DFT results

r2SCAN meta-GGA run on YNiSn2 [#62] finished: dNN(Ni–Sn) = 2.48 Å, dNN(Y–Ni) = 3.11 Å, dNN(Y–Sn) = 3.12 Å
r²SCAN+rVV10 run on Cs3SiS3 [#12] finished: dNN(Si–S) = 2.15 Å, dNN(Cs–S) = 3.41 Å
r2SCAN meta-GGA run on Sm3Ru2Ge4 [#12] finished: dNN(Ru–Ge) = 2.43 Å, dNN(Sm–Ge) = 3.00 Å
r²SCAN+U+rVV10 run on Tl2InVBr6 [#2] finished: dNN(V–Br) = 2.54 Å, dNN(In–Br) = 3.13 Å, dNN(Tl–Br) = 3.32 Å
r2SCAN meta-GGA run on Heusler Ba2HgSn finished: dNN(Ba–Hg) = 3.66 Å, dNN(Ba–Sn) = 3.66 Å
r²SCAN+rVV10 run on Ba3P [#166] finished: dNN(Ba–P) = 3.17 Å, dNN(Ba–Ba) = 4.33 Å
r2SCAN meta-GGA run on Li2LaPuO2Se2 [#99] finished: dNN(Pu–O) = 2.34 Å, dNN(La–O) = 2.38 Å, dNN(Li–Se) = 2.54 Å
r2SCAN meta-GGA run on ordered ZrCuSn0.5Si0.5As [#115] finished: dNN(Cu–As) = 2.51 Å, dNN(Sn–Si) = 2.67 Å, dNN(Zr–As) = 2.82 Å